We ran PET-OMat-S (machine-learned potential) on SrAl2Te4 (I422) and found that its lowest optical phonon at the zone centre (negative if imaginary) is 35.46 cm⁻¹.